DFT results

| compound | symmetry | system | method | result |
|---|---|---|---|---|
| Zn4In5Ga3S16 | R-3m | - | DFT (r2SCAN) | shear modulus 34 GPa; Young's modulus 90 GPa |
| Sc2Te2Se | R-3m | - | DFT (r2SCAN) | shear modulus 17 GPa; Young's modulus 41 GPa |
| Nb6I13F | Cmc21 | (110) surface | r2SCAN+rVV10 | surface energy 0.2 J/m² |
| α-lithium aluminium oxide | R-3m | - | DFT (r2SCAN) | bulk modulus 161 GPa |
| tungsten hemiboride | I4/mcm | (211)-oriented surface | DFT (r2SCAN) | work function 4.8 eV |
| CuNi4O5 | Pnnm | - | r2SCAN+U | density 6.81 g/cm³; energy above competing phases 31 meV/atom |
| Mg2CdZnSe4 | I-42m | - | r2SCAN+rVV10 | volume 26 Å³ per atom |
| kotoite-type cadmium orthoborate | - | carriers: electrons | hybrid DFT (HSE06) | least vertical distance from the electrons' band to the next, near its edge, in HSE06, up to 5 eV 1.88 eV |